Computed values

Compound	Space group	Functional	Result
GaAs grown at 900 °C (anion share 0.5) with Be at a doping level of 10^18.6 cm⁻³	-	r²SCAN	log₁₀ of the free-hole density nh in cm⁻³ 18.60; common logarithm of the compensating charge per cubic centimetre 12.83; log10 of the solubility limit in cm⁻³ 20.69; dopant supersaturation -1.07 eV
K2Si4O9	P-3	hybrid DFT (HSE06)	calculated energy gap 6.39 eV